Compound, Symmetry, System, Theory, Remark, Residual resistivity ρ_↑ of the spin channel parallel to the initial magnetic moments [micro-ohm cm], Residual resistivity ρ_↓ of the spin channel antiparallel to the initial magnetic moments [micro-ohm cm]
Ru2Al3, "I4/mmm, no. 139", "site-exchange disorder, S = 0.50 on a scale from 0 (random) to 1 (ordered), ferromagnetic start, no lattice vibrations, directional average", r2SCAN + Kubo-Greenwood on PBEsol geometries, "not checked against measurements; a cell changed shape, which a film might not allow; this functional tends to overestimate metals' moments; relaxed without spin", 500, 510